Calculated properties

compound, system, method, remark, r(Mo-H) [Å], shortest Mo–Mo bond length [Å], longest Mo–Mo bond [Å], bond length between surface Mo and adsorbate Cl [Å]
clean Mo(110), "surface Mo atom (bonded to H and 10 Mo, and to Cl of the adsorbate; level with the adsorbate-free surface's top heavy atom) beside reacted HfCp2Cl2 (split into C10H9ClHf (on Mo), H (on Mo) and Cl (on Mo)), at a coverage of 0.89/nm²", r2SCAN+rVV10, other products may be lower, 1.97, 2.66, 3.19, 2.63